{"compound": "O interstitial in low-density amorphous InGaZnO4 (5.53 g/cm³)", "system": "at a site where it rests at charge 0 as a peroxide ion, with O bonded to Zn at 2.00 Å, Ga at 2.05 Å, In at 2.38 Å, and O bonded to Zn at 1.97 Å, Zn at 2.11 Å", "method": "DFT (r2SCAN)", "remark": "a learned potential made the glass; not checked against measurements, and a related check on crystals missed; a single hole may be bound too weakly; one site in one model; includes a lasting rearrangement of the glass", "(0/-) thermodynamic transition level below the conduction band edge [eV]": 1.32, "(-/2-) thermodynamic transition level below the conduction band edge [eV]": 0.57, "(0/-) thermodynamic transition level above the valence band edge [eV]": 0.13, "(-/2-) thermodynamic transition level above the valence band edge [eV]": 0.89}
{"compound": "N-for-O substitution in amorphous Ga-Zn oxide with 1 Ga to every 1 Zn", "system": "O site, originally CN = 3 with r(O–Ga) = 1.85, 1.86, 1.87 Å", "method": "HSE06 (relaxed in HSE06)", "remark": "a learned potential made the glass; not checked against measurements, and a related check on crystals missed; the RPA puts such levels lower in energy; one site in one model", "(+/-) thermodynamic transition level below the conduction band edge [eV]": 1.38}